Computed values

Formula & Space group & System & Functional & Result \\
\hline
Ga$_{3}$BN$_{3}$P(11$\bar{2}$0) slab & P3m1, #156 & 4.8 Å film & r2SCAN+rVV10 & calculated E$_{g}$ (direct) 1.484 eV \\
YScNb$_{3}$C$_{4}$ & Cm, #8 & - & r2SCAN & mean density of states in a window of roughly ±0.4 eV centred on E$_{F}$ 0.322 states/eV per atom; energy relative to the composition-weighted average of Sc$_{2}$Nb$_{3}$C$_{4}$ and Y$_{2}$Nb$_{3}$C$_{4}$ in their C2/m forms 11.26 meV per atom \\